chalcopyrite zinc silicon arsenide (I-42d) was studied in a calculation of effective masses (r2SCAN on HSE06's structure, without spin-orbit coupling), where its hole mass in the lightest direction equals 0.27 mₑ, its hole mass in the heaviest direction equals 0.41 mₑ, its holes' distance to the next band at their edge equals 0.15 eV, its electrons' least distance to the next band, among the states near their edge equals 0.16 eV, its holes' least distance to the next band, among the states near their edge equals 0.08 eV and its mean mass of the heavier carrier in r2SCAN equals 0.36 mₑ. Within r2SCAN+D4, α-molybdic oxide is found to have a hole mass in the lightest direction of 0.91 mₑ, a hole mass in the heaviest direction of 15.14 mₑ, a holes' distance to the next band at their edge of 0.00 eV and a mean hole mass within the layers of 1.21 mₑ. orthorhombic CsAgCl2 was studied in a calculation of effective masses (r2SCAN on HSE06+D3's structure, without spin-orbit coupling), where its hole mass in the lightest direction equals 0.55 mₑ, its hole mass in the heaviest direction equals 27.06 mₑ, its holes' distance to the next band at their edge equals 0.00 eV, its electrons' least distance to the next band, among the states near their edge equals 1.11 eV and its holes' least distance to the next band, among the states near their edge equals 0.00 eV. Pb2MgWO6 (Fm-3m) was studied in a calculation of effective masses (r2SCAN on HSE06's structure, without spin-orbit coupling), where its hole mass in the lightest direction equals 0.53 mₑ, its hole mass in the heaviest direction equals 0.53 mₑ, its holes' distance to the next band at their edge equals 0.21 eV, its electrons' least distance to the next band, among the states near their edge equals 0.00 eV, its holes' least distance to the next band, among the states near their edge equals 0.12 eV and its mean mass of the heavier carrier in r2SCAN equals 1.23 mₑ. Mg2ScSbO6 (R3) was studied in a calculation of effective masses (r2SCAN on HSE06's structure, without spin-orbit coupling), where its hole mass in the lightest direction equals 4.16 mₑ, its hole mass in the heaviest direction equals 5.40 mₑ, its holes' distance to the next band at their edge equals 0.11 eV, its electrons' least distance to the next band, among the states near their edge equals 1.30 eV, its holes' least distance to the next band, among the states near their edge equals 0.01 eV and its distance from the electrons' edge to the other spin's equals 0.00 eV. Y2Bi4O9 (C222) was studied in a calculation of effective masses (r2SCAN on HSE06's structure, without spin-orbit coupling), where its hole mass in the lightest direction equals 1.72 mₑ, its hole mass in the heaviest direction equals 5.51 mₑ, its holes' distance to the next band at their edge equals 0.28 eV, its electrons' least distance to the next band, among the states near their edge equals 1.65 eV, its holes' least distance to the next band, among the states near their edge equals 0.00 eV and its distance from the electrons' edge to the other spin's equals 0.00 eV. Within a calculation of effective masses (r2SCAN on HSE06's structure, without spin-orbit coupling), CaCdSn2O6 (R3) is found to have a hole mass in the lightest direction of 5.46 mₑ, a hole mass in the heaviest direction of 6.78 mₑ, a holes' distance to the next band at their edge of 0.35 eV, a least vertical distance from the electrons' band to the next, near its edge, in r2SCAN of 4.25 eV and a holes' least distance to the next band, among the states near their edge of 0.03 eV. Li2Mg4O5 (R-3m) was studied in a calculation of effective masses (r2SCAN on HSE06's structure, without spin-orbit coupling), where its hole mass in the lightest direction equals 1.84 mₑ, its holes' distance to the next band at their edge equals 0.00 eV, its electrons' least distance to the next band, among the states near their edge equals 1.14 eV and its holes' least distance to the next band, among the states near their edge equals 0.00 eV. Ca6SiN2Se (Imm2) was studied in a calculation of effective masses (r2SCAN on HSE06's structure, without spin-orbit coupling), where its hole mass in the lightest direction equals 0.38 mₑ, its hole mass in the heaviest direction equals 0.44 mₑ, its holes' distance to the next band at their edge equals 0.00 eV, its electrons' least distance to the next band, among the states near their edge equals 0.01 eV, its holes' least distance to the next band, among the states near their edge equals 0.00 eV and its mean mass of the heavier carrier in r2SCAN equals 0.42 mₑ. alpha-tin(II) sulfide (Pnma) was studied in a calculation of effective masses (r2SCAN on HSE06's structure, without spin-orbit coupling), where its hole mass in the lightest direction equals 0.36 mₑ, its hole mass in the heaviest direction equals 3.77 mₑ, its holes' distance to the next band at their edge equals 0.23 eV, its electrons' least distance to the next band, among the states near their edge equals 0.66 eV, its holes' least distance to the next band, among the states near their edge equals 0.00 eV and its mean mass of the heavier carrier in r2SCAN equals 0.54 mₑ. Experiment gives it a hole mass of 0.95 m_e (orthorhombic, density-of-states). Within DFT (r2SCAN), BaCdTe2 (Pnma) is found to have a hole mass in the lightest direction of 0.27 mₑ, a hole mass in the heaviest direction of 3.08 mₑ, a density-of-states mass of the holes of 1.38 mₑ, a holes' distance to the next band at their edge of 0.25 eV, a holes' least distance to the next band, among the states near their edge of 0.00 eV and a distance from the holes' edge to the other spin's of 0.00 eV. Within a calculation of effective masses (r2SCAN on HSE06's structure, without spin-orbit coupling), ZnGeAsP (P2) is found to have a hole mass in the lightest direction of 0.20 mₑ, a hole mass in the heaviest direction of 0.62 mₑ, a holes' distance to the next band at their edge of 0.12 eV, an electrons' least distance to the next band, among the states near their edge of 0.55 eV, a holes' least distance to the next band, among the states near their edge of 0.07 eV and a mean mass of the heavier carrier in r2SCAN of 0.33 mₑ. LiZn2GaO4 (I-42m) was studied in a calculation of effective masses (r2SCAN on HSE06's structure, without spin-orbit coupling), where its hole mass in the lightest direction equals 1.70 mₑ, its hole mass in the heaviest direction equals 2.14 mₑ, its holes' distance to the next band at their edge equals 0.00 eV, its electrons' least distance to the next band, among the states near their edge equals 3.87 eV and its holes' least distance to the next band, among the states near their edge equals 0.00 eV. CuGaSi2As4 (P-42c) was studied in a calculation of effective masses (r2SCAN on HSE06's structure, without spin-orbit coupling), where its hole mass in the lightest direction equals 0.26 mₑ, its hole mass in the heaviest direction equals 0.37 mₑ, its holes' distance to the next band at their edge equals 0.12 eV, its electrons' least distance to the next band, among the states near their edge equals 0.58 eV, its holes' least distance to the next band, among the states near their edge equals 0.05 eV and its distance from the electrons' edge to the other spin's equals 0.00 eV. Within DFT (r2SCAN), Ge2O3 (R-3) is found to have a hole mass in the lightest direction of 0.64 mₑ, a hole mass in the heaviest direction of 1.00 mₑ, a holes' distance to the next band at their edge of 1.98 eV, an electrons' least distance to the next band, among the states near their edge of 0.36 eV and a holes' least distance to the next band, among the states near their edge of 1.80 eV. Within a calculation of effective masses (r2SCAN on HSE06's structure, without spin-orbit coupling), tetragonal Sr2MgTeO6 is found to have a hole mass in the lightest direction of 1.17 mₑ, a hole mass in the heaviest direction of 2.84 mₑ, a holes' distance to the next band at their edge of 0.00 eV, an electrons' least distance to the next band, among the states near their edge of 2.48 eV and a holes' least distance to the next band, among the states near their edge of 0.00 eV. BeGeN2 (Pm) was studied in a calculation of effective masses (r2SCAN on HSE06's structure, without spin-orbit coupling), where its hole mass in the lightest direction equals 0.58 mₑ, its hole mass in the heaviest direction equals 1.98 mₑ, its holes' distance to the next band at their edge equals 0.10 eV, its electrons' least distance to the next band, among the states near their edge equals 0.73 eV and its holes' least distance to the next band, among the states near their edge equals 0.04 eV. K2MgZnP2 (Pmmn) was studied in a calculation of effective masses (r2SCAN on HSE06's structure, without spin-orbit coupling), where its hole mass in the lightest direction equals 0.27 mₑ, its hole mass in the heaviest direction equals 7.10 mₑ, its holes' distance to the next band at their edge equals 0.07 eV, its electrons' least distance to the next band, among the states near their edge equals 0.49 eV, its holes' least distance to the next band, among the states near their edge equals 0.00 eV and its mean mass of the heavier carrier in r2SCAN equals 0.58 mₑ. Within a calculation of effective masses (r2SCAN on HSE06's structure, without spin-orbit coupling), LiBa2CuH6 (Fm-3m) is found to have a hole mass in the lightest direction of 0.33 mₑ, a hole mass in the heaviest direction of 0.33 mₑ, a holes' distance to the next band at their edge of 1.63 eV, an electrons' least distance to the next band, among the states near their edge of 2.68 eV, a holes' least distance to the next band, among the states near their edge of 1.46 eV and a mean mass of the heavier carrier in r2SCAN of 0.50 mₑ. Within a calculation of effective masses (r2SCAN on HSE06's structure, without spin-orbit coupling), cubic double perovskite Ba2BiSbO6 is found to have a hole mass in the lightest direction of 0.68 mₑ, a hole mass in the heaviest direction of 0.68 mₑ, a holes' distance to the next band at their edge of 1.37 eV, an electrons' least distance to the next band, among the states near their edge of 2.43 eV and a holes' least distance to the next band, among the states near their edge of 1.27 eV. SrSiO3 (Pm-3m) was studied in a calculation of effective masses (r2SCAN on HSE06's structure, without spin-orbit coupling), where its hole mass in the lightest direction equals 1.57 mₑ, its hole mass in the heaviest direction equals 1.57 mₑ, its holes' distance to the next band at their edge equals 0.00 eV, its electrons' least distance to the next band, among the states near their edge equals 2.51 eV and its holes' least distance to the next band, among the states near their edge equals 0.00 eV. Sr2ZnAs2 (Pmmn) was studied in a calculation of effective masses (r2SCAN on HSE06's structure, without spin-orbit coupling), where its hole mass in the lightest direction equals 0.11 mₑ, its hole mass in the heaviest direction equals 1.41 mₑ, its holes' distance to the next band at their edge equals 0.43 eV, its electrons' least distance to the next band, among the states near their edge equals 0.50 eV, its holes' least distance to the next band, among the states near their edge equals 0.36 eV and its mean mass of the heavier carrier in r2SCAN equals 0.29 mₑ. Within a calculation of effective masses (r2SCAN on HSE06's structure, without spin-orbit coupling), Al2Ge2O7 (C2/m) is found to have a hole mass in the lightest direction of 1.60 mₑ, a hole mass in the heaviest direction of 14.37 mₑ, a holes' distance to the next band at their edge of 0.12 eV, an electrons' least distance to the next band, among the states near their edge of 3.64 eV and a holes' least distance to the next band, among the states near their edge of 0.01 eV. Within a calculation of effective masses (r2SCAN on HSE06's structure, without spin-orbit coupling), BiMg2InO6 (R3) is found to have a hole mass in the lightest direction of 3.53 mₑ, a hole mass in the heaviest direction of 3.76 mₑ, a holes' distance to the next band at their edge of 0.20 eV, an electrons' least distance to the next band, among the states near their edge of 4.11 eV and a holes' least distance to the next band, among the states near their edge of 0.00 eV. Within a calculation of effective masses (r2SCAN on HSE06's structure, without spin-orbit coupling), MgGa2GeO6 (R3) is found to have a hole mass in the lightest direction of 2.60 mₑ, a hole mass in the heaviest direction of 2.98 mₑ, a holes' distance to the next band at their edge of 0.20 eV, an electrons' least distance to the next band, among the states near their edge of 3.75 eV and a holes' least distance to the next band, among the states near their edge of 0.06 eV. Within a calculation of effective masses (r2SCAN on HSE06's structure, without spin-orbit coupling), SnSiO4 (I41/amd) is found to have a hole mass in the lightest direction of 1.87 mₑ, a hole mass in the heaviest direction of 5.92 mₑ, a holes' distance to the next band at their edge of 0.34 eV, an electrons' least distance to the next band, among the states near their edge of 1.94 eV and a holes' least distance to the next band, among the states near their edge of 0.26 eV. zinc-blende ZnS (F-43m) was studied in a calculation of effective masses (r2SCAN on HSE06's structure, without spin-orbit coupling), where its hole mass in the lightest direction equals 0.78 mₑ, its hole mass in the heaviest direction equals 0.78 mₑ, its holes' distance to the next band at their edge equals 0.00 eV, its electrons' least distance to the next band, among the states near their edge equals 4.11 eV and its holes' least distance to the next band, among the states near their edge equals 0.00 eV. Measurements on it find a hole mass of 0.59 m_e (zincblende, 300 K). Within a calculation of effective masses (r2SCAN on HSE06's structure, without spin-orbit coupling), cadmium orthogermanate (I4/mmm) is found to have a hole mass in the lightest direction of 2.54 mₑ, a hole mass in the heaviest direction of 3.38 mₑ, a holes' distance to the next band at their edge of 0.24 eV, an electrons' least distance to the next band, among the states near their edge of 2.97 eV and a holes' least distance to the next band, among the states near their edge of 0.00 eV. Within a calculation of effective masses (r2SCAN on HSE06's structure, without spin-orbit coupling), CuScTe2 (P63mc) is found to have a hole mass in the lightest direction of 0.324 mₑ, a hole mass in the heaviest direction of 0.587 mₑ and a holes' distance to the next band at their edge of 0.00 eV. 12R-lead diiodide was studied in a calculation of effective masses (r2SCAN on HSE06+D3's structure, without spin-orbit coupling), where its hole mass in the lightest direction equals 0.65 mₑ, its hole mass in the heaviest direction equals 0.79 mₑ, its holes' distance to the next band at their edge equals 0.95 eV, its electrons' least distance to the next band, among the states near their edge equals 0.04 eV and its holes' least distance to the next band, among the states near their edge equals 0.48 eV. Within a calculation of effective masses (r2SCAN on HSE06's structure, without spin-orbit coupling), NaZn2ScO4 (R3m) is found to have a hole mass in the lightest direction of 1.44 mₑ, a holes' distance to the next band at their edge of 0.00 eV, an electrons' least distance to the next band, among the states near their edge of 2.10 eV and a holes' least distance to the next band, among the states near their edge of 0.00 eV. Ba2TiO3(TeO3) (R3m) was studied in a calculation of effective masses (r2SCAN on HSE06's structure, without spin-orbit coupling), where its hole mass in the lightest direction equals 0.83 mₑ, its hole mass in the heaviest direction equals 1.12 mₑ, its holes' distance to the next band at their edge equals 1.59 eV, its electrons' least distance to the next band, among the states near their edge equals 0.18 eV and its holes' least distance to the next band, among the states near their edge equals 1.47 eV.